crystal	symmetry	case	functional	remark	result
SiH* on F-precovered Ru(0001), 11.8 F nm⁻²	-	surface cell area 1.02 nm²	rev-vdW-DF2	this method missed its lab check on clean surfaces; an adsorbed state may be short-lived	formation energy (against SiH4(g) and H2(g)) -0.45 eV; change in adsorption energy from the clean surface (positive if weaker) 1.19 eV
Ce-doped Pca21 HfO2, 6.25% of cation sites, with (010)-layered dopants occupying adjacent cation planes in sequence	-	σ = 0, Hf30Ce2O64 simulation cell, monodomain, direction 1 = longest axis, direction 3 = +P defined from the fluorite structure	DFT (LDA)	not checked against measurements	elastic constant C44 93 GPa; elastic constant C55 97 GPa; elastic constant C66 136 GPa
silicon-I	-	substitutional Mg dopant, charge 0, spin 1, about C3v symmetry, nucleus: Si with 4 Si at 2.34 to 2.36 Å, 5.78 Å from the atom with the most spin, mean of 3 alike	r2SCAN on HSE06 geometries	the isotropic part lacks core polarization	isotropic ²⁹Si hyperfine coupling a -2.01 MHz; axial ²⁹Si hyperfine coupling b (A∥ = a + 2b) -0.60 MHz
3C-silicon carbide	F-43m	Te at the C position, defect charge +2, carrier-phonon scattering not included	r2SCAN + T-matrix and Boltzmann transport	this method missed its lab check on dopants that give free carriers; the defect's scattering is probably a little low; may not be converged in the phonon mesh	lattice thermal conductivity at 300 K (1e17 defects/cm³) 499 W/(m K); lattice thermal conductivity at 300 K (1e18 defects/cm³) 467 W/(m K); lattice thermal conductivity at 300 K (1e19 defects/cm³) 363 W/(m K); lattice thermal conductivity at 300 K (1e20 defects/cm³) 177 W/(m K)
the gas-phase dissociation GeF4(SMe2) → GeF4 + Me2S	-	-	PBE0-D3(BJ)//ωB97X-D3(BJ)	not checked against measurements	bond dissociation energy at 0 K 0.52 eV
homogeneous gas reaction in which MoO2I2 and Zn(C2H5)2 swap ligands to yield MoO2(C2H5)I and Zn(C2H5)I	-	-	r2SCAN-D4//ωB97X-D3(BJ)	not checked against measurements	activation enthalpy at 298 K (from separated reactants, singlet path) -1.0 kJ/mol
gaseous NiI(NH2)	-	name: amidoiodonickel	r2SCAN-D4//ωB97X-D3(BJ)	not checked against measurements; probably a little low, as the bonds to iodine come out too short	vertical electron affinity 1.97 eV; anion vertical detachment energy 2.01 eV
hydrolysis of the Al–O bond in the Al2O3 cluster model AlF2(H2O)-OAl(OH)2(H2O) by H2O in aqueous solution	-	hydrolysis in pure water, 3 additional explicit water molecules	LC-ωPBE-D3(BJ)/SMD//B3LYP-D4	this method missed its lab check; the metal has fewer neighbors than in many solids, so may react far more easily than its film; the metal may hold too few waters; ωB97M-V's barriers on metals are below measured ones; forms with a further bridge, which can be much lower, were left out	Gibbs energy barrier at 25 °C (largest rise from the reactants or any minimum reached first) 51.2 kJ/mol; log10 of the Eyring rate per bond in s⁻¹ (25 °C, in pure water) 3.8
gas-phase reaction SH2 → S + H2	-	-	PBE0-D3(BJ)	not checked against measurements	reaction enthalpy at 298 K 307.2 kJ/mol; reaction entropy at 298 K and 1 bar 92 J/(mol K)
2×1-reconstructed Si0.5Ge0.5(100) surface, one H per dimer atom	-	etch step H(g) → H (on its neighbour Ge), with the surface's Ge-Ge parted (the first reaction of H• near the Ge-Ge back bond of (*Ge)2(*SiH)GeH), 1.22 nm² surface cell	HSE06-D3(BJ)//r2SCAN+rVV10 with a ωB97M-V cluster correction	not checked against measurements; one random arrangement of the alloy	reaction energy (from the separated reactants to the product) -1.00 eV
Al(CH3)Cl* dissociation into AlCl* and CH3* on Co(0001)	-	-	r2SCAN+rVV10//rev-vdW-DF2	this method puts whole depositions too far uphill	reaction energy (each species adsorbed separately) -0.25 eV
reaction Co(CH3CH(CH3)NCHCNCH(CH3)CH3)(iPr-dad)* → Co(iPr-dad)* + CH3CH(CH3)NCHCNCH(CH3)CH3* on Si-terminated CoSi2(111)	-	iPr-dad: 1,4-diisopropyl-1,4-diazabutadiene	harmonic transition-state theory on RPBE//rev-vdW-DF2	the barrier may be too low, as DFT didn't follow the whole path; the barrier may be far too high, as the path may not begin at the reactant's lowest pose; DFT didn't follow the whole path	log10 of the backward rate constant in s⁻¹ (300 °C, per site at unit coverages) -7.0